First-principles data

Formula; Symmetry; Case; Theory; Remark; Result
SrSnN2O8; C2/m; -; r2SCAN; -; mean distance between the nitrogen site and the 4 closest atoms 1.376 Å
magnesium cobalt germanide MgCoGe; P4/nmm; -; r2SCAN; without LO-TO splitting; maximum zone-center phonon frequency (no LO-TO splitting) 300 1/cm
Ba2SrH3O3Br3; R3; -; PBEsol; -; "longitudinal wave speed cL in a polycrystal 3.328 km/s; shear sound speed (polycrystalline) 1.599 km/s; elastic-constant Debye temperature TD 195.8 K"
intermetallic BaPt4Mg; F-43m; -; HSE12s+SOC; -; density of states N(E) averaged over approximately EF ± 0.2 eV 0.729 states/eV per atom
VC2; P6/mmm; on the lattice of VB2; HSE06; -; net magnetic moment μ 0.49 μ_B/atom
intermetallic Ta10VMo; I4/mmm; -; LDA; -; density of states N(E) averaged over approximately EF ± 0.4 eV 1.291 states/eV per atom
Ba4MgZn3Ge4; I-42m; -; optB88-vdW; -; atomic volume 26.9 A^3/atom
silver zinc indium selenide AgZn2InSe4; I-42m; -4.5% biaxial strain in the (001) plane; PBEsol; -; "energy relative to the unstrained structure 19.69 meV atom⁻¹; average in-plane normal stress (+ tensile, − compressive) -2.937 GPa"
lithium aluminum disulfide (LiAlS2); I-42d; -; QSGW; -; calculated Eg (direct) 5.731 eV
PtSnTe3S; P3m1; +0.5% uniaxial strain along [11-20]; r2SCAN+D3(BJ); -; ⟨ε⊥⟩ -0.240 %
Hf3TiC2N2; Cmmm; -; mBEEF; doubtful: it includes the strain energy of another functional's geometry; ΔHf -1.46 eV/atom
ruthenium aluminum germanide Ru2Al2Ge; P-3m1; on the lattice of Co2Al2Ge; PBEsol; -; lowest optical-branch frequency at the BZ center (negative for an imaginary mode) 113.5 1/cm
Zn3Se2Te; Imm2; +1.5% biaxial strain in the (001) plane; r2SCAN; -; "energy relative to the unstrained structure 2.552 meV atom⁻¹; average in-plane normal stress (+ tensile, − compressive) 1.090 GPa"
tantalum vanadium nitride TaVN2; P31m; -; HISS; -; atomic volume 10.1 A^3/atom
cadmium aluminum selenide Cd2Al2Se5; P-3m1; -; SevenNet-l3i5+D3(BJ) (machine-learned potential); -; atomic volume 24.3 A^3/atom
Si4C3Ge; I-42m; at 5 GPa; TM; -; atomic volume 12.0 A^3/atom